Formula; Symmetry; System; Method; Remark; Result
OsAl; Pm3̄m; substrate-free layer, 1.48 nm thick, parallel to the (110) plane, conduction along [11̄0] at 300 K, 7 atomic planes thick; PBEsol on rescaled r²SCAN geometries; not checked against measurements; "ballistic conductance per unit width 18.2 G₀/nm; area-specific ballistic conductance G_bal/A 0.949 ×10¹⁵ S/m²; ratio of ballistic conductance per cross-sectional area to that of the bulk 0.692; fraction of bulk conductivity at the same constant scattering time 0.506"
slab of Si(110) whose top-layer atoms are each capped with one H; -; "etch step H2O2(g) → H2O (near the surface, with no covalent bond to it) + O (on the site's own Si and its neighbour Si), with the surface's Si-Si parted (the first reaction of H2O2 near the Si-Si back bond of (*Si)(*SiH)SiF2; once the site has reacted with 1 HF), 1.25 nm² slab model"; r²SCAN+rVV10; "this method missed its lab check on barriers; another bond may react more easily"; "E_act (adsorbed reactants → TS) 0.27 eV; barrier height relative to the separated reactants -0.08 eV; reverse barrier height 5.54 eV"
short-circuited W(110)/Hf₀.₅Zr₀.₅O₂(001)/W(110) capacitor with a polar Pca2_1 film; -; film of 8 cation layers, cation-ordered alloy, lattice-matched bcc W, sharp interfaces and a single domain, cubic fluorite as the P = 0 reference, upward polarization, one extra O atom between bottom-counted cation planes 2 and 3, areal density (1/79) Å⁻², no net charge in the cell, plane numbering starting at the interface P points away from; r²SCAN+rVV10; "not checked against measurements; the added atom left the layer that it was put in"; "average atoms-in-molecules (AIM) charge per cation in cation layer 7 2.67 e; average atoms-in-molecules (AIM) charge per cation in cation layer 8 2.31 e"
ferroelectric LiNbO3; R3c; Pb on Nb's site; DD-RSH-CAM; this charge state isn't settled; "r_min(Pb–O), charge state q = +3 2.04 Å; Δr(Pb) from the lattice site, q = +3 0.16 Å; r_min(Pb–O), charge state q = +1 2.04 Å; Δr(Pb) from the lattice site, q = +1 0.12 Å; r_min(Pb–O), charge state q = -1 2.07 Å; Δr(Pb) from the lattice site, q = -1 0.05 Å"
S adsorbed on clean Ru(101̄0), coverage 6.5 nm⁻²; -; removal of one surface atom as Ru(g), A = 0.92 nm² per surface cell; r²SCAN+rVV10; "not checked against measurements; an upper bound; r2SCAN+rVV10's magnetism here may be an artefact"; removal energy of the most easily removed site found, with surface species providing any ligands 7.69 eV
(110)-oriented tungsten with 3.5 × 10¹⁴ hydrogen atoms/cm² added to its bare surface; -; recoil ejection of WH from the surface, kick along the outward normal to the group WH as a whole with ligands that it shared with its neighbours, which has 10 W-W and 2 H-W bonds to the surface and whose W lies 1.06 Å below the highest atom, 0.85 nm² cell at 0 K; r2SCAN; this method missed its lab check on differences between elements' cohesive energies; frozen-fragment dissociation energy for loss of neutral WH 11.12 eV
triniobium aluminide; Pm3̄n; -; PBEsol on rescaled r²SCAN geometries; not checked against measurements; ballistic conductance per cross-sectional area of the bulk crystal for [101̄] transport at room temperature 0.994 ×10¹⁵ S/m²
reaction Al(CH3CH(CH2)CH3)3* → Al(CH3CH(CH2)CH3)2* + CH3CH(CH2)CH3* on Al-terminated RuAl(100) precovered with 1.2 chd per nm²; -; 1.61 nm² cell, chd: 1,3-cyclohexadiene; r²SCAN+rVV10//rev-vdW-DF2; "the same calculation in rev-vdW-DF2 missed its lab check on clean surfaces' barriers; the path may rise further; only an estimate, as no saddle converged"; transition-state energy relative to the adsorbed reactant 0.12 eV
m-zirconium oxide; -; complex of a Ta atom occupying a Zr lattice site and a N atom occupying an O lattice site, charge +1, spin 1/2, on the O site with 3 Zr at a mean 2.09 Å, about C1 symmetry, nucleus: Zr with 6 O at 2.06 to 2.25 Å and 1 N at 2.18 Å, 2.18 Å from the atom with the most spin; PBEsol on HSE06 geometries; "hardly checked against measurements for such a metal; this charge is never the stable one; the isotropic part lacks core polarization"; axial hyperfine parameter b of ⁹¹Zr (defined by A∥ = a + 2b) -1.22 MHz
PtAl; P213; free-standing 0.73 nm thick (100) film, 6 atomic layers, both faces Al/Pt-terminated and cut 0.92 Å above the next Al/Pt layer, 300 K, current along the more conductive in-plane <100> axis; RPBE on rescaled r²SCAN geometries; not checked against measurements; "ballistic-limit G/W (chemical potential shift Δμ = -0.2 eV) 4.82 G₀/nm; ballistic-limit G/W (chemical potential shift Δμ = -0.1 eV) 4.81 G₀/nm; ballistic-limit G/W (chemical potential shift Δμ = +0.1 eV) 4.29 G₀/nm; ballistic-limit G/W (chemical potential shift Δμ = +0.2 eV) 4.11 G₀/nm"
indium gallium zinc oxide; R3m; Ce atom occupying a Ga lattice site, ordered structure, +1 charge state; HSE06; its small supercell probably lowers the symmetry; "on-site force constant of Ce along the softest direction 23.5 eV/Å²; on-site force constant of Ce along the intermediate principal axis 23.5 eV/Å²; maximum principal value of the onsite force-constant tensor Φ_ii of the cerium atom 24.5 eV/Å²"
gaseous Hf(NHtBu)(OMe)2; -; name: (tert-butylamido)dimethoxohafnium; ωB97M-V//ωB97X-D3(BJ); not checked against measurements; adiabatic ionisation potential (AIP) for forming the rearranged cation 5.50 eV
CH₃I adsorbed on the ScSi (010) face terminated by scandium and silicon (c axis shortest, b axis longest); -; -; rev-vdW-DF2; this method missed its lab check; "adsorption energy E_ads (negative = bound) -0.92 eV; ΔE_f (vs. CH₄(g), HI(g), H₂(g)) -0.26 eV"
baddeleyite-type hafnium dioxide; -; complex of a vacant O site and a Zr atom occupying a Hf lattice site, charge +1, spin 1/2, on the O site with 3 Hf at a mean 2.08 Å, about C1 symmetry, nucleus: Hf with 6 O at 2.03 to 2.22 Å, 3.43 Å from the atom with the most spin; HSE06; the isotropic part lacks core polarization; "hafnium-177 hyperfine interaction tensor eigenvalue closest to zero 44.0 MHz; ¹⁷⁷Hf A-tensor eigenvalue of intermediate magnitude 47.9 MHz; largest-magnitude principal value of the ¹⁷⁷Hf hyperfine tensor 72.5 MHz"
non-crystalline Ga-Zn oxide of metal composition Ga:Zn = 5:1; -; "O atom (bonded to 3 Ga and 1 Zn; to 2 Ga and 1 Zn without the defect; 3.51 Å from the defect) at interstitial H (charge -1; as a hydroxyl; nearest metals Ga at 2.4 Å, Ga at 2.5 Å, Ga at 2.9 Å, Ga at 3.0 Å and Ga at 3.2 Å)"; HSE06 on r²SCAN geometries; "such values missed their lab check; a learned potential made the glass; metals trap two of the electrons; includes a lasting rearrangement of the glass"; C_Q (e²qQ/h) of ¹⁷O -2.77 MHz
gaseous CoH(cod); -; name: (1,5-cyclooctadiene)hydridocobalt; binary-encounter-Bethe (BEB) theory on Hartree-Fock orbitals with an ωB97M-V threshold; "not checked against measurements; a ground state's spin is unsure"; "total electron ionization (EI) cross-section maximum 21.9 Å²; electron impact energy at maximum σ_ion 80 eV"
HZO; Pc; complex of a Ga atom occupying a Hf lattice site and a F atom occupying an O lattice site, polar orthorhombic phase, Hf and Zr in alternate (001) planes, charge +1, spin 1/2, on the O site with 2 Hf and 1 Zr at a mean 2.11 Å, about C1 symmetry, nucleus: F with 1 Hf at 2.08 Å and 1 Zr at 2.21 Å, part of the defect, 2.66 Å from the atom with the most spin; HSE06; a lower, rearranged state exists; "spin density integrated over the atom's Voronoi cell 0.003 electrons; p-orbital spin population in the atom's PAW sphere 0.004 electrons"
rock-salt magnesia; -; Re atom occupying a Mg lattice site, spin-polarized, total moment 1 μB at charge state 0 and 0 μB at charge state -1; HISS; "the carrier changes its orbital on the way; such barriers missed their lab check, and real ones can be far lower"; "E_b,n (classical, CC diagram, q = 0 before capture) 0.01 eV; Marcus electron-capture barrier, q = 0 0.01 eV"
H₂O₂-induced Si–C bond oxidation in aqueous medium for a cluster mimicking low-k SiOC:H (Si(OSiH₃)₂(OH)-CH₃); -; multistep oxidation in 1 M etchant with 3 extra explicit solvent waters; ωB97M-V/SMD//B3LYP-D4; "this method missed its lab check; probably too high, as this functional overestimates saddles with a long O-O bond"; "Gibbs energy of activation at 25 °C taken as the largest increase from the reactants or any preceding minimum 174.2 kJ mol⁻¹; log10(k_Eyring/s⁻¹) per bond at 25 °C with 1 mol/L etchant -17.7; common logarithm of the per-bond second-order rate constant k_2 in L mol⁻¹ s⁻¹ (Eyring theory, 25 °C, infinite dilution) -17.7"
the gas-phase dissociation HfCl3(hmds) → HfCl3 + hmds; -; hmds: bis(trimethylsilyl)amido; r²SCAN-D4//ωB97X-D3(BJ); not checked against measurements; bond dissociation energy at 0 K 4.79 eV
an extra Bi atom in amorphous Ta50N32O18; -; relaxed from the largest voids, mean over sites; r2SCAN; a learned potential made the glass; "Bader partial charge of bismuth at rest, not at the saddle point -0.27 e; QTAIM atomic volume of Bi at the equilibrium position 28.0 Å^3; on-site magnetic moment of bismuth in its relaxed configuration 0 Bohr magnetons; shortest Bi–X distance (X = any atom), relaxed geometry 2.64 Å"
non-crystalline Ga-Zn oxide of metal composition Ga:Zn = 2:1; -; "O atom (bonded to 3 Ga; 2.68 Å from the defect) at an O vacancy holding one H (charge -1; as H on metal; the missing O was bonded to 2 Ga and 1 Zn; nearest metals Ga at 1.6 Å, Zn at 1.8 Å, Ga at 3.1 Å, Zn at 3.4 Å and Ga at 3.5 Å)"; r2SCAN; "such values missed their lab check; a learned potential made the glass; metals trap two of the electrons"; "C_Q (e²qQ/h) of ¹⁷O 5.82 MHz; EFG tensor asymmetry 0.23"
reaction Al(CH3)(Cp)* → Al(CH3)* + (Cp)* on Al/Cu-terminated η2-CuAl(001) (axes b < c < a); -; -; harmonic transition-state theory on r²SCAN+rVV10//rev-vdW-DF2; "the same calculation in rev-vdW-DF2 missed its lab check on barriers; the saddle has no imaginary mode on a rigid slab"; "log10 of the forward rate coefficient in s⁻¹ at 200 °C 11.8; log10 of the forward rate coefficient in s⁻¹ at 300 °C 12.0; log10 of the forward rate coefficient in s⁻¹ at 400 °C 12.2; log10 of the reverse rate coefficient in s⁻¹ per surface site at 300 °C, for unit coverages of the reacting species 8.1"
monoclinic (P21/c) HfO₂ with Al on 3.12% of cation sites and H on 1.56% of anion sites; -; no applied stress, one SQS realization with cell contents Hf₃₁AlO₆₃H; r²SCAN+rVV10; -; "monoclinic cell angle 99.4 °; V per cation 34.18 Å^3"